DFT results

RuRh2Pd (110) (P4/mmm), t_film = 7.6 Å; LDA; density of states within about 0.2 eV of the Fermi energy: 1.336 states/eV per atom
Cr2ZrS4 (001) (C2/m), t_film = 10.8 Å; PET-OMat-S (machine-learned potential); γ_surf: 0.24 J/m2
Ba2NiBiO6 (Fm-3m), Ge_Ni center, sublattice concentration 1/4; LDA (remark: doubtful: it includes the strain energy of another functional's geometry); ΔE_sub: -3.30 eV
Co5Si (P4/mmm); PET-OMat-S (machine-learned potential) (remark: without LO-TO splitting); highest Γ-point phonon frequency: 363 cm-1
SrZn2AlSi (100) (I4mm), t_film = 10.6 Å; HSE12s; work function φ: 3.54 eV
AuPO4 (gold(III) phosphate) (C2/c); DSH; calculated occupied-unoccupied gap: 5.247 eV
InAsO4 (indium arsenate) (I41/amd), (110) slab, t_film = 9.7 Å; HSE06; ionization energy: 9.06 eV
K2SnSeTe (P21/m); LDA; calculated E_gap: 0.77 eV
RuNi2Al3 (P-3m1), neutral Vac_Ni center, 36-atom simulation cell, with respect to the elemental phases; MACE-MPA-0 (machine-learned potential); formation enthalpy: 1.27 eV
RhNi3, (100) film, about 8 Å thick ({0001} on the underlying hexagonal axes); HSE06; density of states within about 0.2 eV of the Fermi energy: 0.288 states/eV per atom; spin polarization P close to the Fermi level: -20.06 %; maximum atom-resolved spin moment: 1.100 Bohr magnetons
Cs2InCl5 (P4/mmm), Te_Cl center (6-fold site), sublattice concentration 1/20; PBEsol+D3(BJ); total spin magnetic moment of the cell: 1 Bohr magnetons; maximum atom-resolved spin moment: 0.743 Bohr magnetons
TlFeBr3 (Pnma); TM (remark: doubtful: it includes the strain energy of another functional's geometry); formation energy: -0.76 eV/atom